{"compound": "orthorhombic Ag₅PS₄I₂", "space_group": "#38", "system": "+1% biaxial strain in the (001) plane", "method": "PBEsol", "a-axis lattice constant [Å]": 7.509, "length of lattice vector b [Å]": 11.32, "cell parameter along the c axis [Å]": 6.506, "ρ [g/cm3]": 5.720, "mean nearest-neighbor separation [Å]": 2.372, "d_min(I–first shell) [Å]": 2.815}
{"compound": "rhombohedral RuCu₄Al₁₀", "space_group": "#166", "system": "+2.4% biaxial strain in the (0001) plane", "method": "PBEsol", "cell volume per atom [A^3/atom]": 16.4}
{"compound": "AuBr", "space_group": "P42/ncm", "method": "r2SCAN+D3(BJ)", "remark": "doubtful", "mean nearest-neighbor separation [Å]": 2.473, "avg. NN distance at the Br site (2 neighbors) [Å]": 2.473}
{"compound": "GeSi3O8", "space_group": "P2/m", "method": "GW (G₀W₀@PBE)", "calculated Eg^dir [eV]": 6.103}